At the PBE+D3(BJ) level, In3NSb2 (space group Immm) (pressure: 1.5 GPa) shows a lattice constant a of 3.249 Å, a lattice constant b of 5.381 Å, a lattice constant c of 15.05 Å, a density of 7.598 g/cm³, a mean distance to the nearest neighbour of 2.568 Å and a shortest distance from In to its first shell of neighbours of 2.284 Å.